DFT results

Crystal & Symmetry & Case & Theory & Remark & γ_surf [J m-2] \\
\hline
Mg2NbPd3(101) & P4/mmm & 5.6 Å thick & r2SCAN meta-GGA & - & 1.67 \\
In3Zr(100) & I4/mmm & 6.3 Å thick & HSE06 hybrid DFT & doubtful: it includes the strain energy of another functional's geometry & 1.24 \\
CuGa2Pd3(010) & Ibam & 13.1 Å thick & MACE-MPA-0 (machine-learned potential) & - & 0.95 \\
Al3Au3La(010) & Pmmn & 10.6 Å thick & HSE06 hybrid DFT & doubtful: it includes the strain energy of another functional's geometry & 1.35 \\
BCrO4(100) & I-4 & 4.6 Å thick & SevenNet-l3i5 (machine-learned potential) & - & 0.31 \\
O5Sr2Zn3(010) & Immm & 4.2 Å thick & DFT-LDA & doubtful: it includes the strain energy of another functional's geometry & 1.16 \\
Mn3B4 & Immm & (100) surface, 5.8 Å film & SevenNet-l3i5 (machine-learned potential) & - & 2.26 \\
AsInTeZn(11-20) & R3m & 10.7 Å thick & optB86b-vdW & doubtful: it includes the strain energy of another functional's geometry & 0.53 \\
gallium(II) oxide (GaO) & Immm & (010) slab, 7.9 Å thick & r²SCAN+D3(BJ) & - & 0.73 \\
AlCr5(101) & P4/mmm & 5.5 Å thick & r2SCAN meta-GGA & doubtful & 2.33 \\
V3Ru2Fe2 & R-3m & (0001) surface, 5.9 Å film & SevenNet-0 (machine-learned potential) & - & 2.66 \\
scandium digermanide (ScGe2) & Cmcm & (100) slab, 5.8 Å thick & optB86b-vdW & doubtful: it includes the strain energy of another functional's geometry & 1.65 \\
Cu2Rh(0001) & P-3m1 & 6.3 Å thick & OFR2 & doubtful: it includes the strain energy of another functional's geometry & 1.85 \\
InPd3(0001) & P63/mmc & 9.1 Å thick & GGA-PBEsol & - & 1.46 \\
rubidium pentafluoroantimonate(III) (Rb2SbF5) & Cmcm & (001) slab, 6.8 Å thick & SevenNet-l3i5 (machine-learned potential) & - & 0.21 \\
SrOs2O6 & P-31m & (10-11) surface, 3.4 Å film & vdW-DF3-opt2 & doubtful: it includes the strain energy of another functional's geometry & 0.83 \\
AsPt3Y(100) & I4mm & 4.0 Å thick & MACE-MPA-0 (machine-learned potential) & - & 1.05 \\
Mo5NbTa2(100) & I4/mmm & 9.0 Å thick & SevenNet-l3i5 (machine-learned potential) & - & 2.36 \\
Mg2S2SeZn(110) & Cmc21 & 12.0 Å thick & HISS & doubtful: it includes the strain energy of another functional's geometry & 0.49 \\
In2SSc2(11-20) & R-3m & 7.0 Å thick & GGA-PBEsol & - & 0.97 \\
P2Pd8Sb(100) & C2/m & 3.5 Å thick & GGA-PBEsol & - & 1.51 \\
AgSn2Sb & R-3m & (11-20) surface, 4.2 Å film & SCAN+rVV10 & doubtful: it includes the strain energy of another functional's geometry & 0.56 \\
Ti5RhSb2 & I4/mcm & (101) surface, 4.6 Å film & HSE06 hybrid DFT & doubtful: it includes the strain energy of another functional's geometry & 1.50 \\
Ge3Ru4Ti(100) & I4/mmm & 4.2 Å thick & r²SCAN+SOC & doubtful: it includes the strain energy of another functional's geometry & 1.74 \\